Compound & Space group & System & Method & Remark & Result \\
\hline
α-cristobalite SiO2(101) with 4.9 single silanols per nm² & - & reaction O-Al(NMe2)2* + NH3 → O-Al(NH2)(NMe2)* + HNMe2 (co-reactant's ligand exchange; following O-H* + Al(NMe2)3 → O-Al(NMe2)2* + HNMe2; the grafted Al is bonded to one O and one OH of the surface), 1.63 nm² cell & RPBE//r2SCAN+rVV10 & r2SCAN+rVV10 missed its lab check on barriers; a higher saddle may lie on the way; the saddle covers only a later part of the step; the saddle covers only part of the step & reverse barrier height measured from the adsorbed product state 0.09 eV \\
initially bare Al(111), then modified (added F: 7.3 per nm²) & - & recoil ejection of F from the surface, kick along the outward normal to the F atom, which has 1 F-Al bond to the surface and is outermost, 0.83 nm² cell at 0 K & r2SCAN+rVV10 on r2SCAN geometries & the same calculation in r2SCAN missed its lab check on differences between elements' cohesive energies & unrelaxed removal energy of neutral F (all atoms fixed) 7.02 eV \\
4H-SiC & P6$_{3}$mc & Ti-C pair (Ti$_{\mathrm{Si}}$–C$_{\mathrm{i}}$), 4H polytype, charge +2, on the Si site with 4 C at 1.88 to 1.89 Å and the C site with 4 Si at 1.89 Å, atom: Si with 4 C at 1.84 to 1.89 Å, 1.9 Å from the defect & HSE06 ΔSCF on r2SCAN geometries & such values missed their lab check; the frozen core may make Si's shifts 10 to 20% too large & ΔE$_{B}$(Si 2p) relative to the same site in the perfect lattice 1.24 eV; Si 2p binding energy minus its site-averaged value in the defect-free lattice 1.26 eV \\
gas-phase dissociative electron attachment e⁻ + SbMe2(NEt2) → SbMe(NEt2) + CH3⁻ & - & - & CCSD(T)//ωB97X-D3(BJ) & not checked against measurements & 0 K thermochemical limit for the reaction 2.37 eV \\
C on Ga's site near the interface of Si3N4 on the polar faces of GaN & - & 0.5 Å into the GaN from interface 1, the Ga face, (0001), of GaN against Si3N4 & TASK & one site in one model; a metastable level in HSE06; includes a wider rearrangement of the stack; the same calculation in HSE06 missed its lab check & (0/-1) charge transition level above the VBM of GaN 1.93 eV \\
Dy$_{2}$O$_{3}$ & Ia-3 & Sc at the Dy position (Sc$_{\mathrm{Dy}}$), 8a site, CN = 6 (O), d$_{avg}$ = 2.28 Å & HSE & a further charge may be stable & only stable charge state 0.00 e \\
intermediate in the aqueous cleavage of the Ge-O bond of GeH(GeH3)2-OH (a cluster model of germanium) by acid hydrolysis with H3O⁺ & - & 3 further explicit waters, etchant at 1 mol/L, associative path; at this point: adduct & ωB97M-V/SMD//B3LYP-D4 & - & Ge–O(leaving group) Wiberg bond index 0.48; q$_{IAO}$(central Ge) 0.51 e; IAO partial charge of the leaving oxygen atom -0.69 e \\
Ge(100)-(2×1):H,OH with one of each on every dimer and all OH along the same edge of the row & - & Ru atom (in HO4Ru; bonded to 4 O) of reacted RuO4 (turned into HO4Ru (with H from the slab, on Ge)), coverage = 0.78/nm2 & r2SCAN+rVV10 & other products may be lower & smallest bonded Ru–O distance 1.64 angstrom; maximum Ru–O bond length 2.10 angstrom; z − z(top heavy atom of the adsorbate-free surface) 1.1 angstrom \\
luzonite-type Ga$_{3}$AlAs$_{4}$ & - & P at the Al position (P$_{\mathrm{Al}}$), ordered alloy & r²SCAN & - & r$_{min}$(P–As), charge state q = 0 2.36 angstrom; P dopant offset from the lattice site at q = 0 1.29 angstrom; r$_{min}$(P–As), charge state q = -1 2.38 angstrom; P dopant offset from the lattice site at q = -1 1.10 angstrom \\
chlorine-covered 2×1 silicon (001) surface & - & band of the Si-Cl stretch of Cl bonded to Si (mixed with the Si-Si stretch of Si bonded to three Cl and Si; one mode per cell) at the reacting site after the step SiCl2(g) + Cl* → SiCl3* (at a surface Si atom), A$_{cell}$ = 2.4 nm² & r2SCAN+rVV10 & the product may have lower forms & assigned motion's contribution to the vibrational band 57 % \\
alpha-Al$_{2}$O$_{3}$ & - & Mg-Zr pair (Mg$_{\mathrm{Al}}$–Zr$_{\mathrm{Al}}$), charge +1, spin 1/2, about C1 symmetry, nucleus: Al with 6 O at 1.85 to 1.95 Å, 3.28 Å from the atom with the most spin & PBEsol on HSE06 geometries & the sign means little, as η is near 1 & ²⁷Al C$_{Q}$ 1.71 MHz \\
reaction Rh(hfac)(CO)2* → Rh(CF3C(O)CC(CF3)O)(CO)2* + H* on Rh(100) & - & hfac: hexafluoroacetylacetonate & rev-vdW-DF2 & this method puts whole depositions too far uphill & Δ$_{r}$E for separately adsorbed species 0.31 eV \\